Calculated properties

- GaAlMg3Se6 [R3m], -1.5% uniaxial deformation along [1-100]: rVV10 (remark: without LO-TO splitting) maximum zone-center phonon frequency (no LO-TO splitting) 346 1/cm
- MoNb [C2/m]: MACE-MPA-0 (machine-learned potential) VRH shear modulus G 71.86 GPa, aggregate Young's modulus Y (VRH) 196.5 GPa, Poisson's ratio (Voigt–Reuss–Hill average) 0.367, polycrystalline longitudinal elastic wave velocity vl 6.065 km/s, polycrystalline shear wave velocity 2.776 km/s, Debye temperature from elastic constants 363.6 K; vs expt.: Nb0.5Mo0.5 (alloy, bcc, Im-3m): Debye temperature 380 K (calorimetric)
- Al3Zn2Sc [P6/mmm]: DFT (r2SCAN) lowest q = 0 optical phonon frequency ν_opt (minus sign if imaginary) 60.29 1/cm
- SnAg2MgSe4 [I-42m], +1% (100) biaxial strain: HSEsol (remark: without LO-TO splitting) maximum zone-center phonon frequency (no LO-TO splitting) 284 1/cm
- Nb2IrPd [P4/mmm]: DFT (PBEsol) lowest q = 0 optical phonon frequency ν_opt (minus sign if imaginary) 102.3 1/cm, phonon resistivity ρph perpendicular to c at T = 300 K 16.45 μΩ-cm, e-ph resistivity at 300 K (I ∥ c) 21.00 μΩ-cm, electron-phonon coupling constant λ 0.722, electron mean free path λ (300 K) 5.178 nm
- Cu2Ag2Ti3Zr [I4mm]: RPA@r2SCAN formation energy referenced to the P4mm phases of Ti2AgCu and Zr2AgCu 16.62 meV atom⁻¹
- YAl3O6 [R-3]: DFT (r2SCAN) static dielectric constant 12.8
- AgCoTi4 [P4/mmm]: DFT (r2SCAN) (remark: without LO-TO splitting) maximum zone-center phonon frequency (no LO-TO splitting) 328 1/cm